Q: What does r²SCAN+rVV10 with HSE06 band edges give for Al (110)/InGa3N4 (010) [wurtzite (11-20)] (remark: this method failed a lab check: a barrier's change between two metals on one substrate)?
A: The electron barrier is 0.183 eV and the hole barrier is 2.00 eV.

Task: estimate the r²SCAN+rVV10 with HSE06 band edges result for LaZn5 (0001)/Te2O5 (001) (remark: this method failed a lab check: a barrier's change between two metals on one substrate).
Answer: electron barrier 0.284 eV and hole barrier 3.05 eV

Task: estimate the r²SCAN with HSE06 band edges result for Sn on Ge(110).
Answer: electron barrier 0.638 eV and hole barrier 0.0150 eV

Q: What does r²SCAN+rVV10 with HSE06 band edges give for PtTe (0001)/NdNbO4 (110), fit 2 (remark: this method failed a lab check: a barrier's change between two metals on one substrate; 4f levels left out)?
A: The electron barrier is 3.64 eV and the hole barrier is 1.55 eV.